DFT results

Formula, Space group, System, Functional, a-axis length [Å], b lattice parameter [Å], Cell length c [Å], Crystallographic density D_x [g/cm³], Mean nearest-neighbor separation [Å], Shortest Ta–neighbor distance in the first coordination shell [Å]
orthorhombic TiTaAl4, Amm2, -1% uniaxial deformation along [010], DFT (PBEsol), 3.982, 3.859, 12.17, 5.978, 2.703, 2.717